Calculated properties

compound  space group  theory  remark  Pugh ratio (K/G)  longitudinal sound velocity [km/s]  transverse sound velocity [km/s]  Debye-averaged speed of sound [km/s]  Debye temperature θ$_D$ [K]  κ$_L$,min [W/m-K]
tetragonal Sr-Zn-Ga compound SrZnGa$_3$  I-4m2, tetragonal  r2SCAN meta-GGA  metallic, and in good metals electrons carry most of the heat  1.50  4.36  2.59  2.87  313  0.71
orthorhombic Ge$_2$Na$_2$S$_5$  Cmcm, orthorhombic  r2SCAN meta-GGA  -  2.76  3.36  1.66  1.86  191  0.44